DFT-PBE gives the neutral O vacancy (next to 1 Ti and 2 Zr) in HfZr2TiO8 [Cmmm, #65] (relative to the pure elements, supercell of 24 atoms) (remark: doubtful: it includes the strain energy of another functional's geometry) a formation energy of 6.31 eV.
DFT-PBEsol predicts that the neutral In vacancy (site 5 of 6) in In3As2Sb [P1, #1] (relative to the pure elements, supercell of 24 atoms) has a formation energy of 3.07 eV.
DFT-r2SCAN predicts that the neutral Cu vacancy (next to 9 Cu and 3 Pt) in PtCu4 [R-3m, #166] (Cu-rich limit, 35-atom supercell) (remark: doubtful: it includes the strain energy of another functional's geometry) has a formation energy of 0.91 eV.
optB88-vdW gives a neutral Ge-on-Si antisite defect (site 3 of 3) in ordered Si0.5Ge0.5 [C2/m, #12] (Ge-rich limit, 36-atom supercell) (remark: doubtful: it includes the strain energy of another functional's geometry) a formation energy of 0.15 eV.
DFT-PBEsol predicts that a neutral Se vacancy in Zn2SSe [R3m] (28-atom cell, from the pure elements) has a formation energy of 3.13 eV.
PET-MAD-S 1.6 (machine-learned potential) gives the neutral Te vacancy (next to 3 In and 3 Sb) in a sheet of InSbTe3 (relative to the pure elements, supercell of 20 atoms) a formation energy of 1.21 eV.
DFT-r2SCAN gives the neutral Al vacancy (site 2 of 4) in TiTaAl4 [Amm2, #38] (relative to the pure elements, supercell of 36 atoms) (remark: doubtful: it includes the strain energy of another functional's geometry) a formation energy of 1.80 eV.
PET-OMat-S (machine-learned potential) predicts that a neutral In-on-P antisite defect (site 2 of 2) in In3P2As [P3m1, #156] (relative to the pure elements, supercell of 24 atoms) has a formation energy of 2.11 eV.
DFT-PBEsol predicts that a neutral Ta-on-Ge antisite defect in TaTi3Si3Ge [Pmm2, #25] (relative to the pure elements, supercell of 32 atoms) (remark: doubtful: it includes the strain energy of another functional's geometry) has a formation energy of 0.92 eV.
DFT-PBEsol gives the neutral Mg vacancy in B2 MgTl [Pm-3m, #221] (Tl-rich limit, 32-atom supercell) a formation energy of 0.27 eV.
DFT-PBEsol gives the neutral B interstitial in delta-WN [P-6m2, #187] (N-rich limit, 36-atom supercell) a formation energy of 3.07 eV.
SevenNet-0 (machine-learned potential) predicts that the neutral Ga vacancy in Au5Ga [R32, #155] (Ga-rich limit, 24-atom supercell) (remark: doubtful: it relaxed to a cell whose proportions differ from the given one's by over 8%) has a formation energy of 0.65 eV.
DFT-PBE gives the neutral O vacancy (next to 2 Mg and 4 Zn) in ordered Mg0.25Zn0.75O [Pm-3m, #221] (relative to the pure elements, supercell of 32 atoms) a formation energy of 4.52 eV.
r2SCAN+rVV10 gives the neutral Mo vacancy (next to 6 Se) in W2Mo2SSe7 [Pm, #6] (relative to the pure elements, supercell of 24 atoms) (remark: doubtful: it includes the strain energy of another functional's geometry) a formation energy of 5.18 eV.
PET-OMAD-S (machine-learned potential) predicts that a neutral Sn-on-Ge antisite defect (site 2 of 3) in SnGe3Se3Te [Pm, #6] (relative to the pure elements, supercell of 32 atoms) (remark: doubtful: it includes the strain energy of another functional's geometry) has a formation energy of -0.46 eV.
DFT-PBE gives a neutral Cd-on-Zn antisite (site 1 of 2) in Mg3CdZn2O6 [P3m1] (36-atom cell, from the pure elements) a formation energy of 1.02 eV.
DFT-PBE predicts that the neutral In vacancy (6-fold site) in Ni2In3 [P-3m1, #164] (In-rich limit, 30-atom supercell) (remark: doubtful) has a formation energy of 1.69 eV.
PET-OMAD-S (machine-learned potential) gives the neutral Se vacancy in ordered NbS1.5Se0.5 [P3m1, #156] (relative to the pure elements, supercell of 24 atoms) (remark: doubtful: it includes the strain energy of another functional's geometry) a formation energy of 2.42 eV.
r2SCAN+D3(BJ) predicts that a neutral S vacancy (site 2 of 8) in TaWMo2S8 [P3m1] (36-atom cell, from the pure elements) has a formation energy of 3.14 eV.
DFT-PBEsol gives the neutral O vacancy (site 3 of 4) in SnGeSi2O8 [C2, #5] (relative to the pure elements, supercell of 24 atoms) a formation energy of 3.96 eV.
DFT-PBEsol predicts that neutral interstitial Mg in MgZnGe2O6 [R3, #146] (relative to the pure elements, supercell of 40 atoms) has a formation energy of 1.94 eV.
SevenNet-0+D3(BJ) (machine-learned potential) gives the neutral H interstitial in GeS2 [Ibam, #72] (36-atom supercell at -2.4% equibiaxial strain parallel to (001), Ge-rich growth conditions) a formation energy of 0.03 eV.
PET-MAD-S 1.6 (machine-learned potential) predicts that a neutral As-on-Sb antisite in Al3As2Sb [P3m1] (54-atom cell, from the pure elements) has a formation energy of -0.83 eV.
PET-OMat-S (machine-learned potential) gives the neutral Sb vacancy (next to 4 S and 2 Te) in a sheet of ordered Sb2S1.5Te1.5 (relative to the pure elements, supercell of 20 atoms) a formation energy of 1.64 eV.
DFT (LDA) gives a neutral Al-on-Co antisite in CoAl2 [P-3m1] (27-atom cell, Al-rich) (remark: doubtful: it includes the strain energy of another functional's geometry) a formation energy of -0.45 eV.
rev-vdW-DF2 predicts that a neutral Ge-on-Sn antisite (site 2 of 3) in Sn5Ge7 [C2] (24-atom cell, Sn-rich) (remark: doubtful: it includes the strain energy of another functional's geometry) has a formation energy of -0.13 eV.
PET-OMat-S (machine-learned potential) gives a neutral Sb vacancy in Ga4SbAs3 [P-43m] (32-atom cell, from the pure elements) a formation energy of 2.42 eV.
DFT-PBEsol predicts that a neutral Si-on-Fe antisite defect in B20 FeSi (Fe-rich limit, 32-atom supercell) has a formation energy of 2.91 eV.
DFT-PBEsol gives the neutral In vacancy (site 1 of 3) in ordered In1.5Al0.5O3 [R3, #146] (relative to the pure elements, supercell of 40 atoms) (remark: doubtful: it includes the strain energy of another functional's geometry) a formation energy of 8.32 eV.
optB86b-vdW predicts that the neutral Ag vacancy in AgI [I-4m2, #119] (32-atom supercell at +3% equibiaxial strain parallel to (001), Ag-rich growth conditions) (remark: doubtful: it includes the strain energy of another functional's geometry) has a formation energy of 0.60 eV.
DFT-r2SCAN gives the neutral Ta vacancy in WTaO4 [P-42_1m, #113] (relative to the pure elements, supercell of 24 atoms) a formation energy of 3.33 eV.
DFT-PBEsol predicts that a neutral Te-on-Ge antisite defect in α-GeTe (Ge-rich limit, 32-atom supercell) has a formation energy of 1.15 eV.